formula	symmetry	system	theory	remark	result
tetragonal Sc2Pd2Ag	P4/mbm	-	r2SCAN+SOC	-	electronic DOS in a window of about ±0.4 eV centered on the Fermi energy 0.672 states/eV per atom
FeMn2S4	Cm	-	HSE	doubtful: the average over energy may be far from the value at the Fermi level itself, and can even change the other way	electronic DOS in a window of about ±0.4 eV centered on the Fermi energy 0.176 states/eV per atom
orthorhombic Mg4La2PdAu	Amm2	Cu(Au) defect, site fraction 1/4	r²SCAN	-	substitution energy E_sub 1.51 eV
EuRhAl4Si2	P4/mmm	-	GGA-PBEsol	-	electronic DOS in a window of about ±0.4 eV centered on the Fermi energy 0.539 states/eV per atom; spin polarization around the Fermi energy 52.73 %; maximum local spin moment 6.736 μ_B